Computed values

1. GaAl5Sb6 (P3m1): r²SCAN mean atomic volume 29 Å³/atom
2. CuGaSe2 (P63/mmc), -3% biaxial strain in the (0001) plane: MACE-MPA-0 (machine-learned potential) elastic strain energy 12.45 meV/atom, direction-averaged in-plane stress σ_ip (positive for tension) -3.013 GPa